Simulation summary

formula  space group  case  method  remark  result
MgCd2Zn2Te5  R3m  (11-20) slab, 8.9-Å-thick slab  DFT-r2SCAN  -  average nearest-neighbor distance ⟨dNN⟩ 2.679 Å; slab thickness d between the centres of the outermost atoms 7.541 Å; minimum interatomic distance 2.587 Å
WReCo2P2  Pmn2_1  (100) slab, 5.7-Å-thick slab  DFT-PBE  -  average nearest-neighbor distance ⟨dNN⟩ 2.267 Å; slab thickness d between the centres of the outermost atoms 4.219 Å; minimum interatomic distance 2.175 Å
CsNa2BO3  -  (100) surface slab, approximately 9 Å thick, with Se on the outermost O sites  DFT-PBE  -  average nearest-neighbor distance ⟨dNN⟩ 1.991 Å; vertical distance between the top and bottom atoms 10.34 Å; substituent–host nearest-neighbor distance in the film 2.180 Å
Ta3CN2  Amm2  (010) slab, 9.2-Å-thick slab  DFT-PBE  -  average nearest-neighbor distance ⟨dNN⟩ 2.055 Å; slab thickness d between the centres of the outermost atoms 8.254 Å; minimum interatomic distance 1.981 Å
InCr3O4Cl4  Fmm2  2D slab, 2 monolayers  rev-vdW-DF2  -  average nearest-neighbor distance ⟨dNN⟩ 2.120 Å; vertical distance between the top and bottom atoms 13.16 Å; mean interlayer d-spacing 7.918 Å
FeAl (iron monoaluminide)  -  (110) surface slab, approximately 8 Å thick, with Sn on the outermost Al sites  DFT-PBE  -  average nearest-neighbor distance ⟨dNN⟩ 2.564 Å; vertical distance between the top and bottom atoms 7.946 Å; substituent–host nearest-neighbor distance in the film 2.718 Å
hexagonal YPdAl  -  (10-10) slab, 12.4-Å-thick slab  DFT-PBE  -  average nearest-neighbor distance ⟨dNN⟩ 2.742 Å; slab thickness d between the centres of the outermost atoms 11.02 Å; minimum interatomic distance 2.625 Å
corundum-type indium(III) oxide  R-3c  (0001) slab, 9.7-Å-thick slab  DFT-r2SCAN  -  average nearest-neighbor distance ⟨dNN⟩ 2.081 Å; slab thickness d between the centres of the outermost atoms 7.532 Å; minimum interatomic distance 1.991 Å
HfPdSi  Pnma  (010) slab, 3.9-Å-thick slab  DFT-PBE  -  average nearest-neighbor distance ⟨dNN⟩ 2.587 Å; slab thickness d between the centres of the outermost atoms 2.641 Å; minimum interatomic distance 2.515 Å
Fe2PtNi  Pmmm  (110) slab, 6.4-Å-thick slab  DFT-PBEsol  -  average nearest-neighbor distance ⟨dNN⟩ 2.480 Å; slab thickness d between the centres of the outermost atoms 4.287 Å; minimum interatomic distance 2.439 Å
TiTa  Cmmm  (010) slab, 4.6-Å-thick slab  DFT-PBE  -  average nearest-neighbor distance ⟨dNN⟩ 2.645 Å; slab thickness d between the centres of the outermost atoms 2.089 Å; minimum interatomic distance 2.635 Å
Co2Cu  P2/m  (001) slab, 18.2-Å-thick slab  DFT-PBEsol  -  average nearest-neighbor distance ⟨dNN⟩ 2.414 Å; slab thickness d between the centres of the outermost atoms 16.24 Å; minimum interatomic distance 2.340 Å
CoNi  R-3m  (10-10) slab, 5.6-Å-thick slab  DFT-PBEsol  -  average nearest-neighbor distance ⟨dNN⟩ 2.383 Å; slab thickness d between the centres of the outermost atoms 4.750 Å; minimum interatomic distance 2.336 Å
SnPtS2Se2  Pm  2D slab, 1-layer-thick film  PBE+D3(BJ)  -  average nearest-neighbor distance ⟨dNN⟩ 2.478 Å; vertical distance between the top and bottom atoms 2.936 Å; lattice constant a 3.684 Å; unit-cell parameter b 6.358 Å
half-Heusler VFeSb  -  (110) slab, 10.1-Å-thick slab  DFT-PBEsol  doubtful  average nearest-neighbor distance ⟨dNN⟩ 2.370 Å; slab thickness d between the centres of the outermost atoms 8.557 Å; minimum interatomic distance 2.212 Å
PtNiGeSi  Pmn21  (100) surface, 7.1 Å film  DFT-PBE  -  average nearest-neighbor distance ⟨dNN⟩ 2.355 Å; slab thickness d between the centres of the outermost atoms 5.496 Å; minimum interatomic distance 2.273 Å